## CaRh2 [P63/mmc]
r2SCAN meta-GGA results
electron occupation of the 4d subshell per rhodium atom: 8.5
E_F-referenced center of mass of the occupied Rh 4d partial DOS: -2.34 eV